* LaIrCu in P-6m2: PBEsol lowest ω_opt(Γ) (< 0 if imaginary) 84.14 cm-1, 300 K lattice-scattering resistivity in the basal plane 34.96 μΩ·cm, c-axis electron-phonon resistivity at 300 K 54.97 μΩ·cm, electron-phonon coupling constant λ 0.401, electron mean free path (EMFP) at 300 K 4.868 nm
* BSi₂As in I-42d, biaxially strained by +0.5% in the (100) plane: r2SCAN lowest ω_opt(Γ) (< 0 if imaginary) 158.6 cm-1
* PoCl in C2/m, +2.25% biaxial strain parallel to (001), zero out-of-plane strain: rVV10 lowest ω_opt(Γ) (< 0 if imaginary) 28.92 cm-1
* La₂Pd₂PBiO₂ in P4mm, 10 GPa: PET-OMAD-S (machine-learned potential) lowest ω_opt(Γ) (< 0 if imaginary) -58.07 cm-1
* Cs2Y2S3Te in P3m1, -1.5% biaxial strain in the (0001) plane: PBEsol lowest ω_opt(Γ) (< 0 if imaginary) 39.95 cm-1, direction-averaged optical dielectric constant 6.146, long-wavelength index of refraction (isotropic average) 2.479
* Ru₂NiAl₃ in P-3m1, 7.5 GPa: HSE06 lowest ω_opt(Γ) (< 0 if imaginary) 215.7 cm-1
* Rb₂KTeH in P4/mmm, uniaxially strained by +3% along [100], zero transverse strain: r2SCAN lowest ω_opt(Γ) (< 0 if imaginary) 31.77 cm-1, direction-averaged optical dielectric constant 3.551, long-wavelength index of refraction (isotropic average) 1.884
* SnCl₃ in C2/m, 8 GPa: PBEsol+D3 (remark: doubtful: the cells may differ in a second way, such as a distortion that only some of them made, so their differences needn't come from the stated change) lowest ω_opt(Γ) (< 0 if imaginary) -56.21 cm-1
* WNi₃Ga₂ in P4/mmm: PBEsol lowest ω_opt(Γ) (< 0 if imaginary) 93.90 cm-1, 300 K lattice-scattering resistivity in the basal plane 13.11 μΩ·cm, c-axis electron-phonon resistivity at 300 K 18.43 μΩ·cm, electron-phonon coupling constant λ 0.407, electron mean free path (EMFP) at 300 K 7.221 nm
* ordered Cd₀.₄Hg₀.₆Se in R3m: PBEsol lowest ω_opt(Γ) (< 0 if imaginary) 17.83 cm-1
* Ti₆PdSn in Pm-3: PET-MAD-S 1.6 (machine-learned potential) lowest ω_opt(Γ) (< 0 if imaginary) 117.1 cm-1
* TiNi₃Al₂ in P4/mmm: PBEsol lowest ω_opt(Γ) (< 0 if imaginary) 126.3 cm-1
* ordered BeHg₀.₅Zn₀.₅Te₂ in P3m1: PBEsol lowest ω_opt(Γ) (< 0 if imaginary) 21.72 cm-1
* K₂GaF₅ in P4/mmm: PBEsol lowest ω_opt(Γ) (< 0 if imaginary) 52.93 cm-1, direction-averaged optical dielectric constant 1.956, long-wavelength index of refraction (isotropic average) 1.399, birefringence Δn (ne − no) 0.033
* Ga₂Ge₂O₇ in C2/m: PBEsol lowest ω_opt(Γ) (< 0 if imaginary) -26.97 cm-1, direction-averaged optical dielectric constant 3.922, long-wavelength index of refraction (isotropic average) 1.980
* MgScAu2 in P4/mmm: PBEsol lowest ω_opt(Γ) (< 0 if imaginary) 65.60 cm-1, 300 K lattice-scattering resistivity in the basal plane 14.38 μΩ·cm, c-axis electron-phonon resistivity at 300 K 11.72 μΩ·cm, electron-phonon coupling constant λ 0.438, electron mean free path (EMFP) at 300 K 7.676 nm
* In3AuAs4 in I-42m: PET-OMAD-S (machine-learned potential) lowest ω_opt(Γ) (< 0 if imaginary) 32.06 cm-1
* Sr₂Mn₂OSe₂F₂ in I4/mmm, 12 GPa: PET-OMat-S (machine-learned potential) lowest ω_opt(Γ) (< 0 if imaginary) 89.02 cm-1
* Y₂B in R-3m: PET-OMat-S (machine-learned potential) lowest ω_opt(Γ) (< 0 if imaginary) 120.5 cm-1
* Ga₂AlN₂As in P3m1: SOGGA lowest ω_opt(Γ) (< 0 if imaginary) 55.87 cm-1
* K₂LiYI₆ in R3: PET-MAD-S 1.6 (machine-learned potential) lowest ω_opt(Γ) (< 0 if imaginary) 22.57 cm-1
* tetragonal SrTiO3 in I4/mcm: r2SCAN lowest ω_opt(Γ) (< 0 if imaginary) -86.03 cm-1, direction-averaged optical dielectric constant 5.648, long-wavelength index of refraction (isotropic average) 2.377, birefringence Δn (ne − no) 0.002 [measured: SrTiO3 (Pm-3m): electronic permittivity = 6.2 (square of refractive index); SrTiO3 (cubic, Pm-3m): refractive index = 2.409 (at 589 nm, synthetic); SrTiO3 (phase not stated): size of the birefringence = 0.001 (single crystal, 99% 18O-substituted, ferroelectric, approximate low-temperature maximum, zero field, rotating analyzer)]
* ordered Cd₀.₈Zn₀.₂S₀.₆Se₀.₄ in R3m: PBEsol lowest ω_opt(Γ) (< 0 if imaginary) 26.03 cm-1
* HfW2S6 in P-31m: r2SCAN+D3(BJ) lowest ω_opt(Γ) (< 0 if imaginary) -96.47 cm-1
* Sr₆S₅Se in C2/m: PBEsol lowest ω_opt(Γ) (< 0 if imaginary) 97.01 cm-1, direction-averaged optical dielectric constant 4.942, long-wavelength index of refraction (isotropic average) 2.223
* LiYSe2 in I41/amd, on the lattice of LiYS2: HSEsol+SOC lowest ω_opt(Γ) (< 0 if imaginary) 80.43 cm-1
* Rb₂AcBiS₄ in P2/m, 4 GPa: PET-OMat-S (machine-learned potential) lowest ω_opt(Γ) (< 0 if imaginary) 42.03 cm-1
* gamma-indium monoselenide in R3m, 3 GPa: PET-OMat-S+D3(BJ) (machine-learned potential) lowest ω_opt(Γ) (< 0 if imaginary) 45.76 cm-1
* SrMg₂TeO₆ in R-3, 5 GPa: r2SCAN+D4 lowest ω_opt(Γ) (< 0 if imaginary) 103.3 cm-1, direction-averaged optical dielectric constant 3.174, long-wavelength index of refraction (isotropic average) 1.782, birefringence Δn (ne − no) 0.042
* Ti2SnN in R-3m, on the lattice of Ti2GeN: r2SCAN lowest ω_opt(Γ) (< 0 if imaginary) 134.4 cm-1
* AsCl₂Br in P1, 6 GPa: LDA lowest ω_opt(Γ) (< 0 if imaginary) 74.27 cm-1
* CsMgSbBr6 in P312: LDA lowest ω_opt(Γ) (< 0 if imaginary) 21.88 cm-1, direction-averaged optical dielectric constant 3.661, long-wavelength index of refraction (isotropic average) 1.913, birefringence Δn (ne − no) -0.213